Computed values

Stillinger-Weber (force field) predicts that monoclinic Zn₃Cd₃S₂Te₄ in #8 (+1.5% (001) biaxial strain, out-of-plane dimension fixed) has an E(ε) − E(0) of 5.338 meV per atom and an average of the two in-plane principal stresses (tension taken as positive) of 1.997 GPa.